First-principles data

[CCSD(T)//ωB97X-D3(BJ)] the gas-phase silylation PtCl2(CO)2 + SiH2Cl2 → Pt(SiHCl2)Cl(CO)2 + HCl (remark: not checked against measurements): reaction enthalpy ΔH_r (298 K) = -34.5 kJ/mol
[PBE0-D3(BJ)] gas-phase reaction CH3N(CH3)CH2CH2NCH2 → CH3N(CH2)CH3 + CH2NCH2 (remark: not checked against measurements): heat of reaction, ΔH, at 298 K = 263.7 kJ/mol, reaction entropy at 298 K and 1 bar = 184 J/(mol K)
[r²SCAN-D4//ωB97X-D3(BJ)] vapor-phase conversion of Al(CH₃)₃ and BH₃ into AlH(CH₃)₂ and BH₂CH₃ by exchange of ligands (remark: not checked against measurements): reaction enthalpy ΔH_r (298 K) = -13.8 kJ/mol
[ωB97M(2)//PBE0-D3(BJ)] gas-phase reaction Ti(NEtMe)4 + NH3 → Ti(NH2)(NEtMe)3 + HNEtMe (remark: not checked against measurements): ΔrH(298 K) = 11.4 kJ/mol
[CCSD(T)//PBE0-D3(BJ)] the gas-phase reaction CH3CHCHCCH → CH2CHCHCCH + H: heat of reaction, ΔH, at 298 K = 350.7 kJ/mol
[ωB97M(2)//PBE0-D3(BJ)] gas-phase reaction VCl4 + HF → VFCl3 + HCl (remark: not checked against measurements): ΔrH(298 K) = -4.7 kJ/mol
[r²SCAN-D4//PBE0-D3(BJ)] the gas-phase reaction SiCl3OH → SiCl2OH + Cl (remark: not checked against measurements): heat of reaction, ΔH, at 298 K = 454.4 kJ/mol
[PBE0-D3(BJ)//ωB97X-D3(BJ)] gas-phase reaction HfCp2Cl2 + cyclo[NHSiH2NHSiH2] → Hf(NHSiH2NHSiH2(cyclo[CHCHCHCHCH]))CpCl2, second reactant: a molecular model of a silazane ring of two Si; surface modeled: silicon nitride (remark: not checked against measurements; the new group bends back onto the metal, which a surface may not allow; a structure keeps a stray imaginary mode): reaction enthalpy ΔH_r (298 K) = -11.2 kJ/mol
[r²SCAN-D4//PBE0-D3(BJ)] gas-phase reaction AlMe2(O2CH) → AlHMe2 + CO2 (remark: not checked against measurements): ΔrH(298 K) = 186.7 kJ/mol
[r²SCAN-D4//ωB97X-D3(BJ)] vapor-phase conversion of VCl₄ and Al(CH₃)₃ into V(CH₃)Cl₃ and Al(CH₃)₂Cl by exchange of ligands (remark: not checked against measurements): reaction enthalpy ΔH_r (298 K) = -40.1 kJ/mol
[RPBE//PBE0-D3(BJ)] gas-phase reaction Pt(MeCp)(CH3)3 → Pt(CH3)3 + MeCp (remark: not checked against measurements): heat of reaction, ΔH, at 298 K = 200.3 kJ/mol
[CCSD(T)//ωB97X-D3(BJ)] the gas-phase ligand exchange MoO2Br2 + Al(C2H5)3 → MoO2(C2H5)Br + Al(C2H5)2Br (remark: not checked against measurements): reaction enthalpy ΔH_r (298 K) = -60.3 kJ/mol
[r²SCAN+rVV10//PBE0-D3(BJ)] gas-phase reaction Al(iPr-amd)(CH3)2 → Al(CH3CH(CH2)NC(CH3)NCH(CH3)CH3)(CH3) + CH4, iPr-amd: N,N'-diisopropylacetamidinate (remark: not checked against measurements): heat of reaction, ΔH, at 298 K = 133.2 kJ/mol
[ωB97M(2)//PBE0-D3(BJ)] gas-phase reaction AlH2(CH2CHCH2) → AlH(CH2CHCH2) + H (remark: not checked against measurements): heat of reaction, ΔH, at 298 K = 344.9 kJ/mol
[PBE0-D3(BJ)] gas-phase reaction LaI3 + NH3 → LaI2(NH2) + HI (remark: not checked against measurements): ΔrH(298 K) = 108.7 kJ/mol, reaction entropy at 298 K and 1 bar = 10 J/(mol K)
[PBE0-D3(BJ)] gas-phase reaction Al(CH2CHCH2)(CH3)2 → Al(CH2CHCH2)(CH3) + CH3 (remark: not checked against measurements): heat of reaction, ΔH, at 298 K = 316.4 kJ/mol, reaction entropy at 298 K and 1 bar = 146 J/(mol K)
[r²SCAN-D4//PBE0-D3(BJ)] gas-phase reaction Rh(allyl)3 + NH3 → Rh(allyl)2(NH2) + propene (remark: not checked against measurements): ΔrH(298 K) = 75.0 kJ/mol
[ωB97M-V//PBE0-D3(BJ)] gas-phase reaction Mo(OEt)6 + NH3 → Mo(NH2)(OEt)5 + EtOH (remark: not checked against measurements): ΔrH(298 K) = 49.5 kJ/mol, reaction free energy at 298 K and 1 bar = 38 kJ/mol, reaction free energy at 500 K and 1 bar = 29 kJ/mol, reaction free energy at 700 K and 1 bar = 20 kJ/mol
[optB88-vdW//PBE0-D3(BJ)] the gas-phase reaction Al(EtCp)I2 → Al(EtCp)I + I (remark: not checked against measurements): heat of reaction, ΔH, at 298 K = 289.2 kJ/mol
[ωB97M-V//PBE0-D3(BJ)] gas-phase reaction TaBr4 → TaBr3 + Br (remark: not checked against measurements; a ground state's spin is unsure): heat of reaction, ΔH, at 298 K = 355.5 kJ/mol
[r²SCAN-D4//PBE0-D3(BJ)] gas-phase reaction WO(NMe2)4 → W(O)H(NMe2)3 + MeN=CH2 (remark: not checked against measurements): ΔrH(298 K) = 128.7 kJ/mol
[CCSD(T)//PBE0-D3(BJ)] gas-phase reaction Co(acac)(C2H4)2 + H2 → CoH(C2H4)2 + Hacac, acac: acetylacetonato (remark: not checked against measurements; a ground state's spin is unsure): ΔrH(298 K) = 164.4 kJ/mol
[r²SCAN-D4//PBE0-D3(BJ)] gas-phase reaction Ta(tBu)F4 → TaHF4 + Me2C=CH2 (remark: not checked against measurements): ΔrH(298 K) = 120.4 kJ/mol
[ωB97M-V//ωB97X-D3(BJ)] abstraction reaction HfCl₄ + H → HfCl₃ + HCl in the gas phase (remark: this method missed its lab check on transition metals' reaction enthalpies; strong spin-orbit coupling is left out): reaction enthalpy ΔH_r (298 K) = 66.4 kJ/mol, Gibbs free energy of reaction at 100 °C and 1 bar = 47.3 kJ/mol, Gibbs free energy of reaction at 200 °C and 1 bar = 42.6 kJ/mol, Gibbs free energy of reaction at 300 °C and 1 bar = 38.1 kJ/mol, Gibbs free energy of reaction at 400 °C and 1 bar = 34.0 kJ/mol
[CCSD(T)//PBE0-D3(BJ)] gas-phase reaction Ir(hfac)(C2H4)2 + H2 → IrH(C2H4)2 + Hhfac, hfac: hexafluoroacetylacetonato (remark: not checked against measurements): ΔrH(298 K) = 158.5 kJ/mol
[PBE0-D3(BJ)] gas-phase reaction La(NEt2)3 + NH3 → La(NH2)(NEt2)2 + HNEt2 (remark: not checked against measurements): ΔrH(298 K) = 6.5 kJ/mol, reaction entropy at 298 K and 1 bar = 46 J/(mol K)
[PBE0-D3(BJ)] gas-phase reaction Ge2H6 + HF → GeH2(GeH3)F + H2: ΔrH(298 K) = -28.7 kJ/mol, reaction entropy at 298 K and 1 bar = -6 J/(mol K)
[ωB97M-V//PBE0-D3(BJ)] gas-phase reaction Ru(EtCp)Me(CO)2 + H2 → Ru(EtCp)H(CO)2 + CH4 (remark: not checked against measurements): ΔrH(298 K) = -87.1 kJ/mol, reaction free energy at 298 K and 1 bar = -95 kJ/mol, reaction free energy at 500 K and 1 bar = -99 kJ/mol, reaction free energy at 700 K and 1 bar = -101 kJ/mol
[CCSD(T)//ωB97X-D3(BJ)] MoF₅ + SiH₃ → MoF₄ + SiH₃F (abstraction, gas phase) (remark: the same calculation in ωB97M-V missed its lab check on transition metals' reaction enthalpies): reaction enthalpy ΔH_r (298 K) = -241.3 kJ/mol
[CCSD(T)//ωB97X-D3(BJ)] the gas-phase protolysis SiHCl3 + H2O2 → SiHCl2OOH + HCl: reaction enthalpy ΔH_r (298 K) = -8.1 kJ/mol
[r²SCAN-D4//PBE0-D3(BJ)] the gas-phase reaction TeH(nPr) → Te + C3H8 (remark: not checked against measurements; spin-orbit coupling is treated only roughly): ΔrH(298 K) = 70.2 kJ/mol
[PBE0-D3(BJ)//ωB97X-D3(BJ)] the gas-phase silylation IrH(CO)4 + SiH4 → Ir(SiH3)(CO)4 + H2 (remark: not checked against measurements): reaction enthalpy ΔH_r (298 K) = -27.2 kJ/mol